Simulation summary

We ran r2SCAN on cubic MnCr₂Ti (F4̄3m) and found that its imaginary part of the interband dielectric function at 0.5 eV is 68, its imaginary part of the interband dielectric function at 0.75 eV is 38, its imaginary part of the interband dielectric function at 1 eV is 36, its imaginary part of the interband dielectric function at 1.25 eV is 40, its imaginary part of the interband dielectric function at 1.5 eV is 29 and its imaginary part of the interband dielectric function at 2 eV is 23.

We ran r2SCAN on tetragonal PtIrFe₂ (I4/mmm) and found that its imaginary part of the interband dielectric function at 3 eV is 23 and its imaginary part of the interband dielectric function at 5 eV is 7.2.